First-principles data

K2SiP2 (Ibam), Al incorporated on the Si sublattice (Al_Si), 1 in 6; PET-OMAD-S (machine-learned potential); substitution energy E_sub 0.1 eV
Ti3C2Si MAX phase, Sn incorporated on the Si sublattice (Sn_Si), 1 in 8; PET-OMat-S (machine-learned potential); substitution energy E_sub 0.5 eV
MnMg3O4 (Cmmm), Ni incorporated on the Mn sublattice (Ni_Mn), 1 in 8; N12 (remark: doubtful: it includes the strain energy of another functional's geometry); substitution energy E_sub 0.9 eV
tantalum heminitride (P-31m), Sb incorporated on the Ta sublattice (Sb_Ta), 1 in 18; SevenNet-0 (machine-learned potential); substitution energy E_sub 2.9 eV